DFT-r2SCAN run on Ni5AuAl6 [Cmmm] finished: ratio of absorption cross-section to particle volume for a small sphere suspended in water at wavelengths of 400 to 700 nm = 18 μm²/μm³, ratio of absorption cross-section to particle volume for a small sphere suspended in water at wavelengths of 700 to 1350 nm = 11 μm²/μm³
DFT-r2SCAN run on ScZrPt4Ga2 [P-6m2] finished: ratio of absorption cross-section to particle volume for a small sphere suspended in water at wavelengths of 400 to 700 nm = 13 μm²/μm³, ratio of absorption cross-section to particle volume for a small sphere suspended in water at wavelengths of 700 to 1350 nm = 6.9 μm²/μm³
DFT-r2SCAN run on Ir2CuB2 [I4/mmm] finished: ratio of absorption cross-section to particle volume for a small sphere suspended in water at wavelengths of 400 to 700 nm = 9.8 μm²/μm³, ratio of absorption cross-section to particle volume for a small sphere suspended in water at wavelengths of 700 to 1350 nm = 5.5 μm²/μm³
DFT-r2SCAN run on NiCuAl [Cmcm] finished: ratio of absorption cross-section to particle volume for a small sphere suspended in water at wavelengths of 400 to 700 nm = 26 μm²/μm³, ratio of absorption cross-section to particle volume for a small sphere suspended in water at wavelengths of 700 to 1350 nm = 4.1 μm²/μm³
DFT-r2SCAN run on Sc2RuGaC [P4/mmm] finished: ratio of absorption cross-section to particle volume for a small sphere suspended in water at wavelengths of 400 to 700 nm = 14 μm²/μm³, ratio of absorption cross-section to particle volume for a small sphere suspended in water at wavelengths of 700 to 1350 nm = 6.2 μm²/μm³
DFT-r2SCAN run on SrRhCuSb2 [P4/nmm] finished: ratio of absorption cross-section to particle volume for a small sphere suspended in water at wavelengths of 400 to 700 nm = 22 μm²/μm³, ratio of absorption cross-section to particle volume for a small sphere suspended in water at wavelengths of 700 to 1350 nm = 5.8 μm²/μm³
r2SCAN+rVV10 run on Ba2CaLaS4 [P2/m] finished: ratio of absorption cross-section to particle volume for a small sphere suspended in water at wavelengths of 400 to 700 nm = 2.2 μm²/μm³, ratio of absorption cross-section to particle volume for a small sphere suspended in water at wavelengths of 700 to 1350 nm = 24 μm²/μm³
DFT-r2SCAN run on ThPuP2 [R-3m] finished: ratio of absorption cross-section to particle volume for a small sphere suspended in water at wavelengths of 400 to 700 nm = 14 μm²/μm³, ratio of absorption cross-section to particle volume for a small sphere suspended in water at wavelengths of 700 to 1350 nm = 9.1 μm²/μm³
r2SCAN+rVV10 run on Ag3AsSe4 [P-43m] finished: ratio of absorption cross-section to particle volume for a small sphere suspended in water at wavelengths of 400 to 700 nm = 10 μm²/μm³, ratio of absorption cross-section to particle volume for a small sphere suspended in water at wavelengths of 700 to 1350 nm = 8.0 μm²/μm³
DFT-r2SCAN run on CaCu2Zn3 [P6/mmm] finished: ratio of absorption cross-section to particle volume for a small sphere suspended in water at wavelengths of 400 to 700 nm = 32 μm²/μm³, ratio of absorption cross-section to particle volume for a small sphere suspended in water at wavelengths of 700 to 1350 nm = 2.1 μm²/μm³
DFT-r2SCAN run on Ba2Pd5Sb [I4mm] finished: ratio of absorption cross-section to particle volume for a small sphere suspended in water at wavelengths of 400 to 700 nm = 19 μm²/μm³, ratio of absorption cross-section to particle volume for a small sphere suspended in water at wavelengths of 700 to 1350 nm = 5.2 μm²/μm³
DFT-r2SCAN run on La3Pd4Al4 [I-43m] finished: ratio of absorption cross-section to particle volume for a small sphere suspended in water at wavelengths of 400 to 700 nm = 21 μm²/μm³, ratio of absorption cross-section to particle volume for a small sphere suspended in water at wavelengths of 700 to 1350 nm = 6.1 μm²/μm³
DFT-r2SCAN run on LaMnAgGe2 [I-4m2] finished: ratio of absorption cross-section to particle volume for a small sphere suspended in water at wavelengths of 400 to 700 nm = 13 μm²/μm³, ratio of absorption cross-section to particle volume for a small sphere suspended in water at wavelengths of 700 to 1350 nm = 6.0 μm²/μm³
DFT-r2SCAN run on BaNiIn2 [Cmcm] finished: ratio of absorption cross-section to particle volume for a small sphere suspended in water at wavelengths of 400 to 700 nm = 21 μm²/μm³, ratio of absorption cross-section to particle volume for a small sphere suspended in water at wavelengths of 700 to 1350 nm = 7.8 μm²/μm³
DFT-r2SCAN run on LaY3Al2 [Pmc2_1] finished: ratio of absorption cross-section to particle volume for a small sphere suspended in water at wavelengths of 400 to 700 nm = 18 μm²/μm³, ratio of absorption cross-section to particle volume for a small sphere suspended in water at wavelengths of 700 to 1350 nm = 5.1 μm²/μm³
r2SCAN+rVV10 run on Y5Te5S2 [C2/m] finished: ratio of absorption cross-section to particle volume for a small sphere suspended in water at wavelengths of 400 to 700 nm = 3.6 μm²/μm³, ratio of absorption cross-section to particle volume for a small sphere suspended in water at wavelengths of 700 to 1350 nm = 4.2 μm²/μm³
DFT-r2SCAN run on LaYGaAl [Amm2] finished: ratio of absorption cross-section to particle volume for a small sphere suspended in water at wavelengths of 400 to 700 nm = 17 μm²/μm³, ratio of absorption cross-section to particle volume for a small sphere suspended in water at wavelengths of 700 to 1350 nm = 6.3 μm²/μm³
DFT-r2SCAN run on SmMgTl [P-62m] finished: ratio of absorption cross-section to particle volume for a small sphere suspended in water at wavelengths of 400 to 700 nm = 15 μm²/μm³, ratio of absorption cross-section to particle volume for a small sphere suspended in water at wavelengths of 700 to 1350 nm = 3.6 μm²/μm³
DFT-r2SCAN run on TiTaVRh [P4mm] finished: ratio of absorption cross-section to particle volume for a small sphere suspended in water at wavelengths of 400 to 700 nm = 12 μm²/μm³, ratio of absorption cross-section to particle volume for a small sphere suspended in water at wavelengths of 700 to 1350 nm = 3.9 μm²/μm³
DFT-r2SCAN run on Ta11W [Cmmm] finished: ratio of absorption cross-section to particle volume for a small sphere suspended in water at wavelengths of 400 to 700 nm = 18 μm²/μm³, ratio of absorption cross-section to particle volume for a small sphere suspended in water at wavelengths of 700 to 1350 nm = 4.4 μm²/μm³
r2SCAN+U run on FeRu2O6 [P4_2/mnm] finished: ratio of absorption cross-section to particle volume for a small sphere suspended in water at wavelengths of 400 to 700 nm = 15 μm²/μm³, ratio of absorption cross-section to particle volume for a small sphere suspended in water at wavelengths of 700 to 1350 nm = 4.6 μm²/μm³
DFT-r2SCAN run on YbCoGa5 [P4/mmm] finished: ratio of absorption cross-section to particle volume for a small sphere suspended in water at wavelengths of 400 to 700 nm = 9.2 μm²/μm³, ratio of absorption cross-section to particle volume for a small sphere suspended in water at wavelengths of 700 to 1350 nm = 4.8 μm²/μm³
DFT-r2SCAN run on ScPdPt [P6_3/mmc] finished: ratio of absorption cross-section to particle volume for a small sphere suspended in water at wavelengths of 400 to 700 nm = 14 μm²/μm³, ratio of absorption cross-section to particle volume for a small sphere suspended in water at wavelengths of 700 to 1350 nm = 5.8 μm²/μm³
DFT-r2SCAN run on TaPt6Cu [P4/mmm] finished: ratio of absorption cross-section to particle volume for a small sphere suspended in water at wavelengths of 400 to 700 nm = 9.0 μm²/μm³, ratio of absorption cross-section to particle volume for a small sphere suspended in water at wavelengths of 700 to 1350 nm = 3.3 μm²/μm³
DFT-r2SCAN run on Y3Cu8In [R3m] finished: ratio of absorption cross-section to particle volume for a small sphere suspended in water at wavelengths of 400 to 700 nm = 17 μm²/μm³, ratio of absorption cross-section to particle volume for a small sphere suspended in water at wavelengths of 700 to 1350 nm = 5.1 μm²/μm³
DFT-r2SCAN run on CaSc2 [P4/nmm] finished: ratio of absorption cross-section to particle volume for a small sphere suspended in water at wavelengths of 400 to 700 nm = 35 μm²/μm³, ratio of absorption cross-section to particle volume for a small sphere suspended in water at wavelengths of 700 to 1350 nm = 6.3 μm²/μm³
DFT-r2SCAN run on Ba2Ir2In [Immm] finished: ratio of absorption cross-section to particle volume for a small sphere suspended in water at wavelengths of 400 to 700 nm = 15 μm²/μm³, ratio of absorption cross-section to particle volume for a small sphere suspended in water at wavelengths of 700 to 1350 nm = 5.4 μm²/μm³
DFT-r2SCAN run on AgGaAl2 [P4/mmm] finished: ratio of absorption cross-section to particle volume for a small sphere suspended in water at wavelengths of 400 to 700 nm = 4.3 μm²/μm³, ratio of absorption cross-section to particle volume for a small sphere suspended in water at wavelengths of 700 to 1350 nm = 1.3 μm²/μm³
DFT-r2SCAN run on CrPt5Sb [P4/mmm] finished: ratio of absorption cross-section to particle volume for a small sphere suspended in water at wavelengths of 400 to 700 nm = 11 μm²/μm³, ratio of absorption cross-section to particle volume for a small sphere suspended in water at wavelengths of 700 to 1350 nm = 3.8 μm²/μm³
DFT-r2SCAN run on MgNi4Sb [F-43m] finished: ratio of absorption cross-section to particle volume for a small sphere suspended in water at wavelengths of 400 to 700 nm = 16 μm²/μm³, ratio of absorption cross-section to particle volume for a small sphere suspended in water at wavelengths of 700 to 1350 nm = 4.7 μm²/μm³
DFT-r2SCAN run on Ba2Ag5Ga4 [Fmmm] finished: ratio of absorption cross-section to particle volume for a small sphere suspended in water at wavelengths of 400 to 700 nm = 20 μm²/μm³, ratio of absorption cross-section to particle volume for a small sphere suspended in water at wavelengths of 700 to 1350 nm = 4.7 μm²/μm³
DFT-r2SCAN run on Mn5Co [P4/mmm] finished: ratio of absorption cross-section to particle volume for a small sphere suspended in water at wavelengths of 400 to 700 nm = 14 μm²/μm³, ratio of absorption cross-section to particle volume for a small sphere suspended in water at wavelengths of 700 to 1350 nm = 7.3 μm²/μm³